Simulation summary

- La3Ru4Si12 (Cmce): r2SCAN number of 3p electrons per silicon atom in filled states 2.6, centre of gravity of the occupied Si 3p states with respect to the Fermi energy -4.23 eV
- Ca2MnInO5 (P21): r2SCAN+U number of 2p electrons per oxygen atom in filled states 5.2, occupied O 2p band center relative to the valence band maximum -2.57 eV
- ordered Hf0.5Zr1.5C (P-3m1): r2SCAN number of 5d electrons per hafnium atom in filled states 2.8, centre of gravity of the occupied Hf 5d states with respect to the Fermi energy -2.31 eV, number of 4d electrons per zirconium atom in filled states 2.9, centre of gravity of the occupied Zr 4d states with respect to the Fermi energy -2.25 eV, number of 2p electrons per carbon atom in filled states 3.3, centre of gravity of the occupied C 2p states with respect to the Fermi energy -3.36 eV
- La2Au4GaSi3 (P-4m2): r2SCAN number of 5d electrons per lanthanum atom in filled states 2.3, centre of gravity of the occupied La 5d states with respect to the Fermi energy -2.80 eV, number of 4f electrons per lanthanum atom in filled states 0.2, centre of gravity of the occupied La 4f states with respect to the Fermi energy -2.05 eV, number of 5d electrons per gold atom in filled states 9.5, centre of gravity of the occupied Au 5d states with respect to the Fermi energy -5.64 eV